ωB97M-V/SMD//B3LYP-D4 with no outer waters run on aqueous [Ce(C2H4O2)(OH)(H2O)7]³⁺, capped square antiprismatic, singlet, ligand bound by 1 carboxyl O, protonated at carboxyl O; ligand, in any protonation state: acetate finished: Wiberg bond order from Ce to the ligand's carboxyl O = 0.42, Wiberg bond order from Ce to hydroxide = 1.38, lowest Wiberg bond order from Ce to water = 0.32, highest Wiberg bond order from Ce to water = 0.39
ωB97M-V/SMD//B3LYP-D4 with no outer waters run on aqueous species Ce(C3H3O4)(OH)(H2O)6²⁺, square antiprismatic, singlet, ligand bound by 1 carboxyl O, protonated at carboxyl O; ligand, in any protonation state: malonate finished: Wiberg bond order from Ce to the ligand's carboxyl O = 0.66, Wiberg bond order from Ce to hydroxide = 1.34, lowest Wiberg bond order from Ce to water = 0.33, highest Wiberg bond order from Ce to water = 0.42